{"compound": "Fe₂Sr₃GeO₉", "space_group": "#164", "method": "r2SCAN+U", "reflectance at 450 nm [%]": 25, "reflectance at 550 nm [%]": 15, "reflectance at 633 nm [%]": 19, "reflectance at 650 nm [%]": 22}
{"compound": "MnZnO₃", "space_group": "#148", "method": "r2SCAN+U shifted to the HSE06 gap", "E_onset (direct absorption, α = 1/μm) [eV]": 3.38, "calculated energy difference ΔE (absorption onset minus band gap) [eV]": 0.08, "E_onset (direct absorption, α = 10/μm) [eV]": 3.62, "linear absorption coefficient (direct transitions, 589 nm) [per μm]": 0.00, "theoretical maximum power conversion efficiency of a 0.5 μm thick solar cell from direct absorption [%]": 1.8}